Computed values

Compound & Space group & Method & Excess enthalpy over a mechanical mixture of R32 Ta$_3$Nb$_3$Pt$_2$ and R32 Ta$_3$Nb$_3$Pd$_2$ [meV atom⁻¹] \\
\hline
Nb$_3$PdPtTa$_3$ & R3 & MACE-MPA-0 (machine-learned potential) & -1.040 \\